Simulation summary

1. Tl₂Ge₅S₆ (P2₁/c, monoclinic): vdW-DF3-opt2 heat of formation -0.32 eV atom⁻¹
2. TaW2Au (P4/nmm): r²SCAN V/N 16.6 Å3/atom
3. NiAg₄Au₁₁(111) (I4/mmm, tetragonal), slab: large: the study of adsorption in BEEF-vdW (on RPBE's structures) Bayesian error estimate for the COOH adsorption energy (BEEF-vdW) 0.20 eV
4. CuIn₃Se₅ (P1, triclinic), point defect V(Cu)⁰: r2SCAN+rVV10 change in net spin moment caused by a single vacancy 0.00 μ_B
5. K₂Pt₈P (Amm2, orthorhombic): GGA-PBEsol magnetic moment per atom 0.00 Bohr magnetons per atom
6. CuAlTe₂ (P2₁/c, monoclinic): HSE calculated E_g 0.94 eV; vs experiment: CuAlTe2 (I-42d): band gap = 2.06 eV (approximate)
7. Be2Zn3Al5As5Te5 (P2221): r²SCAN calculated density 4.63 g/cm³, E_compound − E_competing phases 23 meV atom⁻¹, cohesive energy (E_coh) 3.34 eV atom⁻¹
8. γ-LiAlO₂: HSE calculated E_g^dir 6.55 eV
9. ZnTa₂F₁₂ (R3̄, rhombohedral): r2SCAN+D4 calculated density 5.36 g/cm³, E_compound − E_competing phases -32 meV atom⁻¹
10. CsRbNa2ZrO4 (Ima2): r2SCAN+rVV10 heat of formation -2.25 eV atom⁻¹
11. KSr₄Hf₃Ti₂ON₉ (P4/nmm, tetragonal): HSE calculated E_g^dir 2.08 eV
12. Sr2Sn4Te2Se3S (P3m1): r2SCAN+rVV10 heat of formation -1.00 eV atom⁻¹
13. RbScO₂(101) (P2₁2₁2₁, orthorhombic): r²SCAN (remark: perhaps lowered by a distortion) γ_surf 0.92 J m-2
14. Sc₁₀Ru₂Sn₅ (Cm, monoclinic): r²SCAN G-modulus 37 GPa, Young's modulus 96 GPa
15. MgAl₂SiC₃ (P6₃mc, hexagonal): r²SCAN V/N 11.0 Å3/atom
16. Hg₂Zn₂Se₃S (Pc, monoclinic): r2SCAN+rVV10 bulk modulus B_0 62 GPa
17. Zr2O3Te (Pca21): r2SCAN+rVV10 magnetic moment per atom 0.00 Bohr magnetons per atom
18. La₂PdGe (P2₁/m, monoclinic): r²SCAN bulk modulus B_0 64 GPa
19. Sc₃Hf₆Co₈ (I4/mmm, tetragonal): r²SCAN bulk modulus B_0 116 GPa
20. ScTa₂C₃(001) (Immm, orthorhombic): r²SCAN γ_surf 1.57 J m-2
21. LiSiC (P-3m1), (0001) surface: r²SCAN γ_surf 0.25 J m-2
22. SrMgSbBr (R3̄m, rhombohedral): HSE hole Fermi surface complexity factor (HSE06) 2.1, minimum effective mass of holes over all directions at the HSE06 level 0.33 m_0, minimum vertical separation between the two highest valence bands near the VBM (HSE06) 0.25 eV, assured N_v*K* for holes (HSE06) 2.1, assured DOS mass m_d* for holes from HSE06 0.81 m_0
23. AuSeO₃ (P1̄, triclinic): optB86b-vdW V/N 15.7 Å3/atom
24. BaPbTeIF (P4/nmm, tetragonal): optB86b-vdW V/N 31.9 Å3/atom
25. SrRuO₃ (P321, trigonal): r²SCAN calculated density 5.55 g/cm³, E_compound − E_competing phases 53 meV atom⁻¹, cohesive energy (E_coh) 5.32 eV atom⁻¹; vs experiment: SrRuO3 (orthorhombic, Pnma): density = 6.484 g/cm³
26. MgTiSi₂Te₆ (R3, rhombohedral): r²SCAN bulk modulus B_0 19 GPa
27. CsRbAg₂PdTe₃(001) (Cmce, orthorhombic): RPBE RPBE E_ads(O₂, molecular) -0.47 eV
28. TlLu₇Ge₄O₂₀ (P1, triclinic): r²SCAN calculated density 8.21 g/cm³, E_compound − E_competing phases 18 meV atom⁻¹, cohesive energy (E_coh) 6.17 eV atom⁻¹
29. CsY4Ge5 (Cmcm), (010) surface: r²SCAN γ_surf 0.06 J m-2
30. Mn3Fe3Si2 (R3m): r²SCAN bulk modulus B_0 138 GPa
31. FeGeSi₃₀(111) (P1, triclinic), ISPIN = 1: r²SCAN (remark: may be polar) γ_surf 1.51 J m-2
32. BiO2 (P2/c): r²SCAN heat of formation -1.07 eV atom⁻¹